Crystal  Symmetry  Case  Theory  Calculated band gap [eV]  experiment
tetragonal indium phosphate  I-4  on the lattice of GaPO4  SG4  3.46  unstrained InPO4 (orthorhombic, Cmcm): band gap 4.5 eV